Simulation summary

C on N's site next to C on N's site in wurtzite AlN (P63mc) (charge +1, spin 1/2, about Cs symmetry, nucleus: N with 4 Al at 1.86 to 1.90 Å, 3.16 Å from the atom with the most spin, mean of 2 alike) was studied in r2SCAN on HSE06 geometries (remark: this charge is never the stable one), where its quadrupole coupling eQVzz/h of ¹⁴N equals -0.33 MHz and its net spin on the atom (in its Voronoi cell) equals 0.025 electrons.
Within r2SCAN on HSE06 geometries, As on N's site next to Li on Ga's site in wurtzite GaN (P63mc) (charge +1, spin 1/2, about C1 symmetry, nucleus: N with 3 Ga at 1.89 to 1.91 Å and 1 Li at 1.93 Å, 2.84 Å from the atom with the most spin) (remark: a lower, rearranged state exists) is found to have a quadrupole coupling eQVzz/h of ¹⁴N of -1.37 MHz and a net spin on the atom (in its Voronoi cell) of 0.104 electrons.